First-principles data

[r2SCAN ΔSCF on HSE06 geometries] amorphous HfO₂ film on amorphous InGa₃Zn₂O₈, O atom (bonded to 2 Ga at 1.79 to 1.89 Å and 1 In at 2.09 Å; 2.0 Å into the amorphous InGa3Zn2O8 from the interface) in a stack (remark: atoms' shifts narrowly missed their lab check; one small model of the interface): core-level O 1s binding-energy shift (relative to the mean line inside the amorphous InGa3Zn2O8) = -0.05 eV
[r2SCAN ΔSCF] amorphous InGaZnO₄ with a low mass density of 4.75 g cm⁻³, O atom (neighbours Ga at 1.87 Å (which has 4 O), In at 2.09 Å (5 O), In at 2.21 Å (5 O), In at 2.54 Å (4 O); 2.4 Å from the defect) at an O vacancy (charge 0; the missing O was bonded to 2 In and 1 Ga; nearest metals Ga at 1.9 Å, In at 1.9 Å, In at 2.4 Å, Zn at 3.3 Å and Zn at 3.4 Å) (remark: not checked against measurements; a learned potential made the glass; the structure isn't a minimum in HSE06): core-level O 1s binding-energy shift (relative to its element's mean in the defect-free film) = 0.55 eV
[PBEsol ΔSCF on r2SCAN+rVV10 geometries] (0001)-oriented α-Al₂O₃ with its surface hydroxylated to 15.3 bridging OH per nm², O atom (in C2H6AlO3; bonded to O and Al; accepting an H bond from O) of the adsorbed product of the step O-AlMe2* + O3 → O-AlMe(OOOMe)* (earlier: AlMe3 monomer binds at O-H and loses Me as CH4), adsorbate coverage of 0.73 per nm² (remark: not checked against measurements; the product may have lower forms): core-level O 1s binding-energy shift (relative to O bonded to O in gaseous O3) = -5.79 eV
[LAK ΔSCF on r2SCAN geometries] amorphous In-Ga-Zn oxide (In:Ga:Zn = 1:3:6), O atom (neighbours Zn at 1.89 Å (which has 4 O), Zn at 1.96 Å (4 O), In at 2.05 Å (6 O)), defect-free, quenched sample 4 (remark: not checked against measurements; a learned potential made the glass): core-level O 1s binding-energy shift (relative to its element's mean in the defect-free film) = -0.57 eV
[HSE06 ΔSCF on r2SCAN geometries] indium zinc oxide (amorphous, 2 In per 1 Zn), O atom (of those within 4 Å) whose 1s level changes most at an O vacancy (charge 0) (remark: not checked against measurements; a learned potential made the glass; some sites may ionize in a larger cell): core-level O 1s binding-energy shift (relative to its element's mean in the defect-free film, mean over 5 sites) = -0.09 eV, core-level O 1s binding-energy shift (relative to its element's mean in the defect-free film, lowest of 5 sites) = -0.34 eV, core-level O 1s binding-energy shift (relative to its element's mean in the defect-free film, highest of 5 sites) = 0.41 eV, scatter (1σ) of the core-level O 1s binding-energy shift (over 5 sites) = 0.29 eV
[HSE06 ΔSCF on r2SCAN geometries] gallium zinc oxide (amorphous, 2 Ga per 1 Zn), O atom (neighbours Ga at 1.81 Å (which has 4 O), Ga at 1.84 Å (4 O), Ga at 1.90 Å (5 O)), defect-free, melt-quenched sample 1 (remark: not checked against measurements; a learned potential made the glass): core-level O 1s binding-energy shift (relative to its element's mean in the defect-free film) = 0.35 eV
[PBEsol ΔSCF on r2SCAN geometries] ordered Hf₀.₅Zr₀.₅O₂ in Pc, substitutional Al on the Hf site (AlHf), polar orthorhombic phase, Hf and Zr in alternate (001) planes, charge -1, atom: O with 1 Hf at 2.01 Å and 2 Zr at 2.02 to 2.13 Å, 2.8 Å from the defect (remark: such values missed their lab check): core-level O 1s binding-energy shift (relative to the same site in the perfect crystal) = -0.63 eV, core-level O 1s binding-energy shift (relative to the mean over O's sites in the perfect crystal) = -0.40 eV
[LAK ΔSCF on r2SCAN geometries] In-Ga-Zn oxide (amorphous, 3:1:1 metal atomic ratio), O atom (neighbours Ga at 1.93 Å (which has 5 O), Zn at 1.96 Å (4 O), Zn at 2.02 Å (4 O), In at 2.20 Å (4 O); 3.29 Å from the defect) at an O vacancy holding one H (charge -1; as H on metal; the missing O was bonded to 3 In; nearest metals In at 1.8 Å, In at 2.0 Å, In at 2.5 Å, Zn at 2.6 Å and In at 3.6 Å) (remark: not checked against measurements; a learned potential made the glass; metals trap two of the electrons, and in HSE06 such forms are almost never as stable as charge +1; without the cell's charged background, about 0.2 eV higher per unit of positive charge): core-level O 1s binding-energy shift (relative to its element's mean in the defect-free film) = -0.56 eV